First-principles data

compound & system & functional & remark & result \\
\hline
normal Al-O bond close to the 4H-SiC(0001)/Al2O3 interface & 1.3 Å into the amorphous Al2O3 from interface 1, the Si face, (0001), of 4H-SiC against Al2O3, total charge 0, reaction: among the atoms of Al-O + HF, a step that breaks O-H and forms O-H & HISS & one path at one site in one model; not checked against measurements & IS energy referenced to the separated reactants, neutral site and gas-phase HF -0.77 eV; ΔE_FS vs. neutral site + HF(g) -0.38 eV \\
a regular Hf-O bond near the interface of amorphous HfO2 on monolayer MoS2 & 2.1 Å into the amorphous HfO2 from interface 1, total charge 0, reaction: Hf-O + HF → Hf-F + H-O & HSE06+D3(BJ) & one path at one site in one model; the start was held apart, and is no minimum; not checked against measurements & IS energy referenced to the separated reactants, neutral site and gas-phase HF 0.27 eV \\
O vacancy near the SiO2/polar-GaN interfaces & 1.1 Å into the amorphous SiO2 from interface 2, the N face, (000-1), of GaN against SiO2, total charge 0, reaction: Si-Si + HF → Si-F + H-Si & DFT (r2SCAN) & one path at one site in one model; not checked against measurements & IS energy referenced to the separated reactants, neutral site and gas-phase HF -0.46 eV; ΔE_FS vs. neutral site + HF(g) -0.47 eV \\
an O vacancy near the interface of SiO2 on Si0.5Ge0.5(001) strained to Si & 0.9 Å into the Si0.5Ge0.5 from interface 1, total charge 0, reaction: Si-Si + HF → Si-F + H-Si & r²SCAN+rVV10 & one path at one site in one model; the reactants have a lower arrangement; not checked against measurements & IS energy referenced to the separated reactants, neutral site and gas-phase HF -0.18 eV \\
V_O near the Si4O5N2/Si(001) interface & 0.8 Å into the amorphous Si4O5N2 from interface 1, total charge 0, reaction: among the atoms of Si-Si + HF, a step that breaks F-H and forms Si-F and Si-H & hybrid DFT (HSE06) & one path at one site in one model; an end point may not be fully relaxed; may include a change elsewhere in the stack; not checked against measurements & IS energy referenced to the separated reactants, neutral site and gas-phase HF 0.48 eV \\
V_O near the a-HfO2/a-SiO2 interface, model 2 & 1.2 Å into the amorphous SiO2 from interface 1, total charge 0, reaction: Si-Si + HF → Si-F + H-Si & hybrid DFT (HSE06) & one path at one site in one model; an end point may not be fully relaxed; may include a change elsewhere in the stack; the reactants have a lower arrangement; not checked against measurements & IS energy referenced to the separated reactants, neutral site and gas-phase HF -0.20 eV \\
V_O near the SiO2/4H-SiC interface, polar (0001) and (000-1) faces & 3.5 Å into the amorphous SiO2 from interface 1, the Si face, (0001), of 4H-SiC against SiO2, total charge 0, reaction: Si-Si + HF → Si-F + H-Si & RPBE & one path at one site in one model; only one step of a longer route, starting from an intermediate; not checked against measurements & IS energy referenced to the separated reactants, neutral site and gas-phase HF 0.84 eV; energy of the transition state with respect to the neutral site plus free HF 1.61 eV; ΔE_FS vs. neutral site + HF(g) -1.26 eV \\
near-interface Si-O bond (regular, non-defective) in the SiO2/Si0.75Ge0.25(001) stack, Si0.75Ge0.25 strained to Si & 0.6 Å into the Si0.75Ge0.25 from interface 1, total charge 0, reaction: Si-O + HF → Si-F + H-O & DFT (r2SCAN) & one path at one site in one model; not checked against measurements & IS energy referenced to the separated reactants, neutral site and gas-phase HF -0.04 eV; energy of the transition state with respect to the neutral site plus free HF 1.01 eV; ΔE_FS vs. neutral site + HF(g) 0.64 eV \\